Computed values

| formula | symmetry | case | theory | remark | result |
|---|---|---|---|---|---|
| triclinic Pd2Cu13 | P-1, No. 2 | under biaxial strain of +3% in the (001) plane, other dimensions fixed | HSE | - | computed band gap 0.00 eV |
| orthorhombic MnCoNi6 | Pmm2, No. 25 | - | LDA | - | density of states within about 0.2 eV of the Fermi level 1.227 states/eV per atom; spin polarisation near the Fermi level -48.89 %; largest spin moment on one atom 2.750 μB |
| monoclinic AgGaSO | Pc, No. 7 | P1-type order, 50% pairs of dissimilar atoms | r2SCAN+D4 | doubtful | extinction coefficient at 589 nm 0.176 |
| rhombohedral WAl5 | R32, No. 155 | - | LDA | - | energy of formation -0.16 eV/atom |